Calculated properties

Crystal & Symmetry & System & Functional & Remark & Result \\
\hline
amorphous Si3N4 with 4.3 NH2 and 4.3 NH per nm² & - & C atom (in a molecule with no bond to the surface; bonded to 2 O and C) of intact adsorbed acetic acid, coverage 0.86 per nm² & HSE06 ΔSCF on r2SCAN+rVV10 geometries & not checked against measurements; one small patch, and a learned potential made the glass; the surface is metastable, as it has a lower form; less sure, as electrons probably drifted into a level that the hole pulls down & chemical shift ΔE_b of the carbon 1s binding energy relative to carbon bonded to 2 oxygen atoms and to carbon in AcOH vapour -2.28 eV \\
clean (110) surface of InP & - & reaction CBr4(g) → CBr3* + Br* (dissociative adsorption; CBr3 goes to the P atom and Br to the In atom) at two top atoms that face each other across a trough (bare In and bare P), surface cell area 1.47 nm² & r2SCAN+rVV10 & other bonds change too & ZPE(product) − ZPE(separated reactants) 0.00 eV \\
Ru & P63/mmc & adsorbed atomic S on the (0001) surface, unreconstructed, with the A step (close-packed, with a square microfacet), on the vicinal (01-19) surface with terraces 10.5 Å wide on average, between A and B steps in turn, one S per 8.1 Å of step, with S at the step, in an fcc hollow, bonded to 1 Ru of the step's foot and 2 Ru of the terrace & PBEsol & - & height relative to the unrelaxed step edge -0.39 Å; lateral position relative to the bulk-terminated step edge (lower-terrace side positive) 3.15 Å; shortest S-Ru interatomic distance 2.31 Å \\
C & Fd-3m, No. 227 & substitutional Se dopant (Se_C), charge +1, spin 1/2, about Cs symmetry, nucleus: C with 3 C at 1.49 to 1.54 Å and 1 Se at 1.80 Å, 1.8 Å from the atom with the most spin, mean of 2 alike & r2SCAN on HSE06 geometries & - & local spin population from Voronoi analysis 0.136 electrons \\
WC & P-6m2 & S migration by the interstitial mechanism, at rest S takes a site of C and pushes that atom out, in the fastest direction, within the (001) plane, under 1 bar each of H2S and H2, as if the solution stayed dilute and no compound formed & r2SCAN+rVV10 + harmonic transition-state theory on rescaled r2SCAN geometries and vibrations & not checked against measurements; the small cell strains the saddle, raising its energy; a lower path may have been missed & log10 P (permeability in atoms/m/s, T = 100 °C) -118.4; log10 P (permeability in atoms/m/s, T = 400 °C) -56.9; log10 P (permeability in atoms/m/s, T = 800 °C) -28.3 \\
the reaction CH2CHCH* → CH2CHC* + H* on Pt(111) & - & - & rev-vdW-DF2 & this method missed its lab check & E_TS − E_IS, with the adsorbed reactant as initial state 0.48 eV \\
reaction Cu(P(CH3)3)(acac)* → Cu(P(CH3)3)* + acac* on Al-terminated θ-CuAl2(001) precovered with 8.2 O per nm² & - & 1.83 nm² cell, acac: acetylacetonate & RPBE//rev-vdW-DF2 & the surface itself rearranges; the layer rearranges into a lower form than its reference; it may split as it lands; the layer has a lower arrangement that the search missed; the saddle has no imaginary mode on a rigid slab; counts from the reactant's rearranged layer; the search may have missed a lower arrangement of the layer; the saddle is mainly another motion than the bond's breaking & E_TS − E_IS, with the adsorbed reactant as initial state 0.09 eV \\
single Al adatom at an Ge-substituted B-type step of Al(111), with every second edge atom replaced by Ge & - & - & transition-state theory on PBEsol with r2SCAN+rVV10's prefactor & the same calculation in r2SCAN+rVV10 missed its lab check on barriers; the adatom is metastable, as it's lower once it enters or rearranges the surface; the added element's arrangement is assumed & step-edge diffusion hop rate per path along the lower side of the step at 25 °C 3.2e+07 s⁻¹; step-edge diffusion hop rate per path along the lower side of the step at 100 °C 3.2e+08 s⁻¹; step-edge diffusion hop rate per path along the lower side of the step at 250 °C 4.5e+09 s⁻¹; step-edge diffusion hop rate per path along the lower side of the step at 400 °C 1.9e+10 s⁻¹ \\
surface reaction SiI3OH* → SiI3* + OH* on tetragonal MoSi2(110) (Mo/Si termination) & - & - & RPBE//rev-vdW-DF2 & not checked against measurements & energy change of the surface reaction, each species adsorbed on its own -0.02 eV \\
initially bare Nb(110), after adsorbing 1.1 S per nm² & - & 0.92 nm² cell & r2SCAN+rVV10 & - & number of back bonds broken in the simulation cell 0 \\
zircon-type HfSiO4 & - & La–La defect pair (La_Hf–La_Hf), charge -1, spin 1/2, about C2h symmetry, nucleus: O with 1 Si at 1.61 Å, 1 Hf at 2.16 Å and 1 La at 2.27 Å, 4.18 Å from the atom with the most spin, mean of 2 alike & PBEsol on HSE06 geometries & the sign means little, as η is near 1 & e²qQ/h for ¹⁷O -2.32 MHz \\
Ti5Si3(0001) slab with one Hf atom substituted at the Si site 2.6 Å below its Si/Ti-terminated surface & - & - & RPBE on rescaled rev-vdW-DF2 geometries & the same calculation in rev-vdW-DF2 missed its lab check on pure metals & substitution energy of Hf for Si relative to bulk Hf and bulk Si 3.48 eV; energy of segregation from the corresponding site 5.1 Å deep to this site (negative if favorable) -0.33 eV \\
H_i in a-In-Sc-O (In:Sc = 5:1) & - & E_F = E_C, 12 sampled sites capable of trapping electrons & HISS & a learned potential made the glass; not checked against measurements & percentage of sites with q = +1 as the lowest-energy charge state 100 % \\
interstitial O near the interface of amorphous HfO2 on amorphous InGaZnO4 & - & 0.0 Å into the amorphous HfO2 from interface 1, bonded to 2 O at charge +2, bonded to 1 Ga + 1 Hf + 1 Zn at charge -2 & HISS & one site in one model; includes a wider rearrangement of the stack; the defect moves or rebonds away from this site; not converged with the cell's size; its depth differs with its charge; the same calculation in HSE06 missed its lab check & (0/-2) charge transition level above the a-InGaZnO4 VBM 1.99 eV \\
indium gallium oxide (amorphous, 1 In per 5 Ga) & - & Ga atom (bonded to 5 O; 4.00 Å from the defect) at an O vacancy with one H 3.2 Å away (charge -1; as H on metal; the missing O was bonded to 3 Ga; the metals nearest to the vacant site are Ga at 1.6 Å, In at 1.8 Å, Ga at 2.1 Å, Ga at 3.1 Å and Ga at 3.4 Å) & HSE06 on r2SCAN geometries & such values missed their lab check; a learned potential made the glass; metals trap two of the electrons, and in HSE06 such forms are almost never as stable as charge +1; the sign means little, as η is near 1 & quadrupole interaction constant C_Q of the ⁷¹Ga nucleus -12.8 MHz \\
non-crystalline In–Ga–Zn oxide with [In]:[Ga]:[Zn] = 2:3:1 & - & O atom (bonded to 1 In, 1 Ga and 2 Zn; 3.95 Å from the defect) at an O vacancy with one H 2.5 Å away (charge -1; as H on metal; the missing O was bonded to 2 Ga and 1 Zn; the metals nearest to the vacant site are Ga at 1.4 Å, Zn at 1.6 Å, Ga at 2.9 Å, Ga at 3.4 Å and Zn at 3.4 Å) & r2SCAN & such values missed their lab check; a learned potential made the glass; metals trap two of the electrons, and in HSE06 such forms are almost never as stable as charge +1 & C_Q(¹⁷O) -3.22 MHz; electric-field-gradient (EFG) asymmetry η 0.52 \\
monoclinic ZrO2 & P21/c, No. 14 & Pd replacing Zr (Pd_Zr), charge +2, spin 1, about C1 symmetry, nucleus: O with 4 Zr at 2.16 to 2.33 Å, 3.99 Å from the atom with the most spin & PBEsol on HSE06 geometries & a lower, rearranged state exists & isotropic part of the ¹⁷O hyperfine tensor -2.25 MHz; axial component of the ¹⁷O hyperfine tensor, (A∥ − A_iso)/2 -2.85 MHz; e²qQ/h for ¹⁷O -0.76 MHz; local spin population from Voronoi analysis 0.034 electrons \\
complex of RhF5 with SiCl3F produced in the gas-phase abstraction reaction between RhF6 and SiCl3 & - & spin multiplicity 3 & ωB97X-D3(BJ) & - & entropy change from the isolated reactants at 298 K and 1 bar -154.7 J/(mol K); sum of Hirshfeld charges on the atoms of the first reactant -0.30 e; fragment spin population of reactant 1 2.00 \\
•N≡Si2Ga dangling bond with an added F, near the interface of Si3N4 on polar-face Al0.25Ga0.75N & - & within amorphous Si3N4, 1.1 Å from interface 1 (Al0.25Ga0.75N (0001), metal face, against Si3N4) & HSE06 & one site in one model; a lower structure may be missing; the passivant doesn't stay bonded at the defect; the defect moves or rebonds away from this site; this method missed its lab check & (-1/-2) charge transition level above the VBM of Al0.25Ga0.75N 2.40 eV \\
m-HfO2 & - & In–Cu defect pair (In_Hf–Cu_i), charge 0, atom: O with 1 Cu at 2.05 Å, 3 Hf at 2.18 to 2.28 Å and 1 In at 2.31 Å, 2.1 Å from the defect & r2SCAN ΔSCF & such values missed their lab check & oxygen 1s core-electron binding energy minus its value at the same site in the defect-free lattice 0.08 eV; O 1s core-level shift with respect to the site-averaged pristine bulk value 0.32 eV; initial-state contribution to the O 1s core-level shift relative to the same site in the perfect crystal 0.32 eV; core-hole screening component of the oxygen 1s XPS chemical shift vs. the same crystallographic site in the defect-free crystal -0.24 eV \\
indium zinc oxide (amorphous, 2 In per 1 Zn) & - & In atom (bonded to 6 O; 3.37 Å from the defect) at an O vacancy (charge +2; the missing O was bonded to 3 In and 1 Zn; nearest metals In at 2.0 Å, Zn at 2.4 Å, In at 2.5 Å, In at 2.6 Å and Zn at 3.2 Å) & r2SCAN & such values missed their lab check, which had only other elements; a learned potential made the glass & indium-115 quadrupolar coupling C_Q -135 MHz; electric-field-gradient (EFG) asymmetry η 0.50 \\
the reaction Al(N(CH3)2)* → Al* + N(CH3)2* on Al/Rh-terminated RhAl(110) precovered with 5.9 P per nm² & - & 1.01 nm² cell & RPBE//rev-vdW-DF2 & the surface itself rearranges; the barrier may be too high, as the path starts above the reactants' lowest state & E_TS − E_IS, with the adsorbed reactant as initial state 1.18 eV; reverse E_a relative to isolated adsorbed products 0.19 eV \\
hydroxylated anatase TiO2(001) slab with 4.7 terminally bound OH per nm² of surface & - & O atom (bonded to O and 3 Ti of the surface) of adsorbed atomic O, surface coverage 0.78 nm⁻² & r2SCAN ΔSCF on r2SCAN+rVV10 geometries & not checked against measurements; the real surface's full reconstruction is left out; a bond of the surface opens; less sure, as electrons probably drifted into a level that the hole pulls down & O 1s binding energy shift relative to O bonded to 2 H in gas-phase H2O -1.52 eV; core-hole screening part of the O 1s CLS relative to O coordinated to 2 H in an isolated H2O molecule -4.44 eV \\
gallium dangling bond back-bonded to three arsenic atoms near the interface of Al2O3 with the (110) surface of In0.5Ga0.5As & - & 1.2 Å into the In0.5Ga0.5As from interface 1, the upper (110) face of In0.5Ga0.5As against Al2O3, total charge 0, reaction: Ga-H + H2O → Ga-OH + H2 & RPBE + transition-state theory with a kT/h prefactor & one path at one site in one model; the products have a lower arrangement; not checked against measurements & log10(k_rev/s⁻¹) with zero-point energy correction at 125 °C 2.8; log10(k_rev/s⁻¹) with zero-point energy correction at 400 °C 7.2 \\
[La(C6H4O2)2(H2O)5]− in water & - & distorted capped square antiprismatic, singlet, ligand bound by 4 phenolic O; ligand, in any protonation state: catecholate & ωB97M-V/SMD//B3LYP-D4 with no outer waters & - & La partial atomic charge (IAO) 1.59 e; mean intrinsic atomic orbital charge per catecholate ligand -1.40 e; average IAO charge per water ligand 0.04 e; most positive H atomic charge (IAO) 0.417 e \\
w-AlN & - & Ni replacing Al (Ni_Al), charge -2, spin 1/2, about Cs symmetry, nucleus: N with 4 Al at 1.88 to 1.90 Å, 3.18 Å from the atom with the most spin & PBEsol on HSE06 geometries & - & isotropic ¹⁴N hfcc 3.07 MHz; nitrogen-14 anisotropic hyperfine parameter (A∥ − a)/2 0.58 MHz; quadrupolar coupling constant C_Q for nitrogen-14 -0.07 MHz; local spin population from Voronoi analysis 0.011 electrons \\
gaseous Co(O)H2 & - & name: dihydridooxocobalt & binary-encounter-Bethe (BEB) theory on Hartree-Fock orbitals with an ωB97M-V threshold & not checked against measurements; a species has a lower, rearranged form & total ionization cross section at an incident electron energy of 10 eV 0.00528 Å²; total ionization cross section at an incident electron energy of 12 eV 0.127 Å² \\
InGaZnO4 & P2/m & W on In's site next to a vacancy of Ga, with its cations ordered, on the In site with 6 O neighbours at a mean 2.19 Å, net spin 1 μB at charge +1 and 0 μB at charge 0, in a metastable form at charge +1 & DD-r2SCAN & the same atoms are lower as another defect; such values missed their lab check & Franck–Condon energy E_FC in final charge state +1, from the ground-state geometry of initial charge state 0 1.02 eV; S_HR in charge state +1, from the geometry of charge state 0 43; ħΩ (charge +1, +1/0 configuration coordinate) 19 meV; Franck–Condon energy E_FC in final charge state 0, from the ground-state geometry of initial charge state +1 1.34 eV; S_HR in charge state 0, from the geometry of charge state +1 48; ħΩ (charge 0, +1/0 configuration coordinate) 25 meV \\
the gas-phase ligand exchange WH(CH3)5 + AlH3 → WH2(CH3)4 + AlH2(CH3) & - & - & PW6B95-D3(BJ)//ωB97X-D3(BJ) & not checked against measurements & heat of reaction ΔH at 298 K -51.7 kJ mol⁻¹ \\
α-cristobalite SiO2(101) surface with 4.9 single silanol groups per nm² & - & band of the symmetric C-H stretch of CH3 bonded to Al (2 modes per cell) at the reacting site after the step O-SiMe3* + AlMe3 → O-AlMe2* + SiMe4 (earlier: SiMe3(NMe2) binds at O-H and loses NMe2 as HNMe2), 1.6 nm² supercell & r2SCAN+rVV10 & the product may have lower forms & average length of the stretching bonds 1.098 Å; interatomic force constant along the bond axis, from the Cartesian Hessian 29.2 eV/Å² \\
breaking of the Ge-H bond of GeH3-H by OH⁻ ions accompanied by N(CH3)4⁺ in aqueous solution & - & 3 additional explicit water molecules, 1 M preassociated etchant, associative pathway & ωB97M-V/SMD//B3LYP-D4 & this method missed its lab check; no saddle was found, so a constrained structure stands in for it & Gibbs free energy change ΔG on going from the separated reactants to the second TS (Ge–H scission) at 25 °C 112.4 kJ mol⁻¹ \\
unpassivated MgO(100) surface & - & reaction MgCl2(CH3CN)2* + 2 H* (on O) → Mg vacancy holding 2 H + MgCl2(CH3CN)2(g) at a top Mg atom (originally bonded to 5 O), surface unit cell of 1.41 nm² & rev-vdW-DF2//r2SCAN+rVV10 & not checked against measurements; a state may be metastable & E_des(etch product) 2.15 eV \\